First-principles data

At the r²SCAN level, SbO2F [P21/c] shows a crystallographic density Dx of 5.73 g/cm3, a decomposition energy ΔEd (compound minus competing phases) of -17 meV per atom and a cohesive energy of the solid of 4.00 eV atom⁻¹.